Simulation summary

We ran DFT (r2SCAN) on a Zn atom (bonded to 4 O; 3.83 Å from the defect) at interstitial H (charge -1; as H on metal; nearest metals Ga at 1.6 Å, Zn at 2.4 Å, Ga at 3.3 Å, Zn at 3.4 Å and Zn at 3.5 Å) in amorphous InGaZnO4 of low density (4.75 g/cm³) (remark: not checked against measurements; a learned potential made the glass; usually not the lowest form at this charge; without the cell's charged background, about 0.2 eV higher per unit of positive charge; with the core hole its sign may differ) and found that its initial-state Zn 1s binding-energy shift (relative to its element's mean in the defect-free film) is -0.36 eV and its initial-state Zn 1s binding-energy shift (relative to the same atom without the defect) is 0.01 eV. We ran r2SCAN+rVV10 on tantalum substituted for titanium at the head-to-tail 90° (101) domain boundary in tetragonal PbTiO3 (defect charge +1, position (0.5, 0.5, 0.5) in the cell of the nonpolar reference structure, wall area per defect 89 Å²) (remark: not checked against measurements; the periodic cell distorts the wall's potential step; uncorrected for its images' field, which can attract the wall) and found that its binding energy to the wall (positive if they attract) is 0.089 eV and its size of its energy difference between the two domains is 0.002 eV. We ran HSE06 on r2SCAN geometries on an O atom (bonded to 2 Ga and 1 Zn; 2.71 Å from the defect) at interstitial H (charge -1; as H on metal; nearest metals Ga at 1.6 Å, Ga at 2.1 Å, Ga at 3.0 Å, Ga at 3.1 Å and Zn at 3.3 Å) in amorphous Ga-Zn-O with Ga:Zn = 5:1 (remark: such values missed their lab check; a learned potential made the glass; usually not the lowest form at this charge; includes a lasting rearrangement of the glass) and found that its quadrupole coupling C_Q of ¹⁷O is 4.85 MHz. When the aqueous reaction H2O2 + Si(GeH3)(OSiH3)3 → H2O + Si(OGeH3)(OSiH3)3 (undissociated molecules at 1 mol/L in pure water, no explicit solvent) is calculated with PBE0-D3(BJ)/SMD//B3LYP-D4 (remark: checked against only a few measurements), the Gibbs energy of reaction at 25 °C is -453.6 kJ/mol. We ran transition-state theory on r2SCAN+rVV10 on the reaction O-H* + Ru(EtCp)2 → O-Ru(EtCp)* + EtCpH (Ru(EtCp)2 = bis(ethylcyclopentadienyl)ruthenium) at a full inhibitor layer of butanethiol (bound by BuSH + OH* → C4H9S* + H2O; 3.3 per nm²), less one molecule per cell, on amorphous HfO2 with 6.7 OH per nm² (1.19 nm² cell, gas at 10 Pa) (remark: not checked against measurements; a lower path may exist; one patch of a glass that a learned potential made; with estimated vibrations) and found that its Arrhenius activation energy of the reaction from the adsorbed state (250 °C) is 2.22 eV, its log10 of the prefactor of the reaction from the adsorbed state in s⁻¹ (250 °C) is 12.5, its log10 of the rate constant of the reaction from the adsorbed state in s⁻¹ (250 °C) is -8.9, its log10 of the reverse rate constant in s⁻¹ (250 °C) is 4.7 and its log10 of the forward rate per site in s⁻¹, ignoring the reverse reaction (250 °C) is -14.0. When the reaction C6H6N* + H2O → aniline + OH* at a full inhibitor layer of aniline (bound by aniline + OH* → C6H6N* + H2O; 2.7 per nm²) on amorphous TiO2 with 4.1 OH/nm² (at a gas pressure of 10 Pa, in a 1.46 nm² simulation cell) is calculated with transition-state theory on optB88-vdW//r2SCAN+rVV10 (remark: r2SCAN+rVV10 missed its lab check on layers' densities and losses; one patch of a glass that a learned potential made), the Arrhenius activation energy of desorption of the gaseous product (250 °C) is 0.86 eV and the log10 of the rate constant of desorption of the gaseous product in s⁻¹ (250 °C) is 9.8. When the reaction HfCl* + F* + SiCl4(g) → HfCl2* + SiFCl3(g) at a top Hf atom (originally bonded to 6 F) on amorphous HfF4 (1.39 nm² cell) is calculated with HSE06-D3(BJ)//r2SCAN+rVV10 (remark: not checked against measurements; one site of one small amorphous model), the reaction energy of the ligand's uptake is -0.29 eV. We ran rev-vdW-DF2 on Ge in place of one Si atom 1.9 Å below the Si-terminated PtSi(011) surface (axes b < a < c) and found that its height of Ge above the clean surface's top atoms is -1.88 Å, its displacement of Ge from the lattice site is 0.03 Å, its distance from Ge to the nearest Pt is 2.50 Å, its distance from Ge to the nearest Si is 2.80 Å, its Bader charge of Ge is 0.55 e and its largest displacement of a host atom is 0.10 Å. We ran r2SCAN+rVV10//rev-vdW-DF2 on SiH2OCH3 on Si-terminated NbSi2(10-12) (remark: the same calculation in rev-vdW-DF2 missed its lab check; the surface itself rearranges) and found that its formation energy (against CH4(g), H2O(g), SiH4(g) and H2(g)) is -0.79 eV. When a Zn atom (bonded to 3 O; 2.92 Å from the defect) at an O vacancy holding one H (charge +1; as H on metal; the missing O was bonded to 1 Ga and 2 Zn; nearest metals Ga at 1.9 Å, Zn at 2.0 Å, Zn at 2.6 Å, Zn at 2.8 Å and Zn at 2.9 Å) in amorphous Ga-Zn-O with Ga:Zn = 1:5 is calculated with HSE06 on r2SCAN geometries (remark: such values missed their lab check; a learned potential made the glass; includes a lasting rearrangement of the glass), the quadrupole coupling C_Q of ⁶⁷Zn is 48.5 MHz. When a Ti atom (bonded to 4 N, and to Ru of the surface) of intact adsorbed Ti(NMe2)4 on bare (0001)-oriented ruthenium surface (adsorbed at a surface density of 0.99 × 10¹⁴ per cm²) is calculated with PBEsol ΔSCF on r2SCAN+rVV10 geometries (remark: not checked against measurements; less sure for a transition metal in a compound), the core-level Ti 2p3/2 binding-energy shift (relative to Ti bonded to 4 N in gaseous Ti(NMe2)4, after adding the adsorbate-free surface's work function) is -0.26 eV. We ran transition-state theory on optB88-vdW//r2SCAN+rVV10 on tetrakis(dimethylamido)hafnium adsorbed on a full inhibitor layer of 2,2,6,6-tetramethyl-3,5-heptanedione (enol) (bound by Hthd + NH2* → C11H19O2* + NH3; 1.7 per nm²), less one molecule per cell, on NH2/NH-terminated amorphous Si3N4 (4.3 NH2/nm², 4.3 NH/nm²) (at a gas pressure of 10 Pa, in a 1.16 nm² simulation cell) (remark: not checked against measurements; one patch of a glass that a learned potential made; the reference layer relaxed to a lower form; the slab has a lower form; with estimated vibrations) and found that its log10 of the equilibrium fractional coverage by the intact molecule, ignoring reactions (250 °C) is -3.0. When HfVP (space group Pnma) (r2SCAN structure, axes b < a < c) is calculated with hybrid DFT (HSE06), the ballistic conductance per area (across the (111) plane) is 0.272 ×10¹⁵ S/m². We ran RPBE ΔSCF on r2SCAN+rVV10 geometries on an O atom (bonded to C; O-C 1.20 Å) of intact adsorbed CoCp(CO)2 on Ir(111) surface with a 1/4 ML (2×2) oxygen overlayer in fcc hollow sites (adsorbed at a surface density of 0.98 × 10¹⁴ per cm²) (remark: its lab check passed, but had no case like this; partly dissociated, with a bond stretched by over 18%; at best metastable, as a reacted form is lower; a bond of the surface opens) and found that its core-level O 1s binding energy (from the Fermi level, calibrated to one measured line) is 529.94 eV. When surface decomposition of CCN* to C2* + N* on the Si termination of tetragonal-phase WSi2(112) is calculated with RPBE//rev-vdW-DF2 (remark: a much lower path may exist), the activation barrier from the adsorbed reactant is 2.04 eV. When an Al atom (bonded to 3 O at 1.76 to 1.79 Å and 1 W at 2.81 Å; 3.3 Å from the defect's centre; 2.6 Å into the amorphous Al2O3 from the electrode's outer plane) at Cl on O's site (1.8 Å into the amorphous Al2O3 from the electrode's outer plane) in a stack of metal-insulator-metal stack (amorphous Al2O3, W(110) electrodes, O excess of 6.2 atoms/nm²) is calculated with DFT (r2SCAN) (remark: one small model of the interface; the stack has a lower, rebuilt form; includes a wider rearrangement of the stack; atoms move off their sites), the Bader charge of Al (ground state) is 2.35 e and the gain of electrons on the atom with a core hole (in the bands within about 1 eV of the Fermi level) is 0.01. When PhSH adsorbed on bare Co(0001) (coverage 1.19 × 10¹⁴ cm⁻², molecular state) is calculated with r2SCAN+rVV10 (remark: at best metastable, as a reacted form is lower in r2SCAN+rVV10), the net Bader charge on the adsorbate is -0.80 e, the work function change on adsorption is -1.62 eV and the magnitude of the adsorbate's Hirshfeld spin moment is 0.33 μB. When the reaction Mo(CO)6 → Mo(CO)5* + CO at a full inhibitor layer of isopropanol (bound by iPrOH + OH* → C3H7O* + H2O; 3.6 per nm²), less one molecule per cell, on amorphous Al2O3 with 7.2 OH/nm² (at a gas pressure of 10 Pa, in a 1.11 nm² simulation cell) is calculated with transition-state theory on r2SCAN+rVV10 (remark: not checked against measurements; one patch of a glass that a learned potential made; the slab has a lower form; with estimated vibrations), the log10 of the net rate per site in s⁻¹, ignoring competing reactions (150 °C) is -12.2, the log10 of the net rate per site in s⁻¹, ignoring competing reactions (250 °C) is -9.9 and the log10 of the net rate per site in s⁻¹, ignoring competing reactions (350 °C) is -8.3. When Pt on Si's site in TaSi2 (space group P6222) (rich limits set by the pure elements or spontaneous vacancies, ignoring other compounds) is calculated with PBEsol on r2SCAN geometries (remark: not checked against measurements), the solution energy (Ta-rich, Pt from bulk Pt) is -0.30 eV and the solution energy (Si-rich, Pt from bulk Pt) is 0.58 eV. When SiI3OH on a tetragonal MoSi2(110) surface terminated by both Mo and Si atoms is calculated with rev-vdW-DF2 (remark: this method missed its lab check), the adsorption energy (negative if bound) is -3.02 eV and the formation energy (against H2O(g), SiH4(g), HI(g) and H2(g)) is -5.83 eV. We ran scalar-relativistic CCSD(T) on an isolated pair of neutral Ni and Tl atoms (lowest electronic state found, relative to the separate atoms) (remark: not checked against measurements; lacks spin-orbit coupling, which matters here) and found that its interaction energy (1 Å apart) is 186.8 eV, its interaction energy (1.1 Å apart) is 119.9 eV, its interaction energy (1.2 Å apart) is 76.94 eV, its interaction energy (1.3 Å apart) is 49.05 eV, its interaction energy (1.4 Å apart) is 31.18 eV and its interaction energy (1.6 Å apart) is 11.71 eV. When the reaction CFO* → CF* + O* on Rh(211) is calculated with rev-vdW-DF2, the O-C distance in the transition state (breaking bond) is 1.87 Å, the magnitude of the transition state's imaginary frequency (rigid slab) is 433 cm-1, the net Bader charge on the adsorbate in the transition state is -0.83 e and the zero-point correction to the forward barrier is -0.06 eV. We ran BEEF-vdW on rescaled rev-vdW-DF2 geometries on B in place of one Si atom 3.1 Å below the Ni-terminated δ-Ni2Si(100) surface (axes b < a < c) (remark: the same calculation in rev-vdW-DF2 missed its lab check on pure metals) and found that its segregation energy (from the like site 3.5 Å deep, negative if this site is favored) is 0.10 eV. When the gas-phase dissociation Zr(NMe2)⁻ → Zr⁻ + NMe2 is calculated with ωB97M-V//ωB97X-D3(BJ) (remark: not checked against measurements; an atom's spin-orbit lowering may be too small), the dissociation energy at 0 K is 3.55 eV.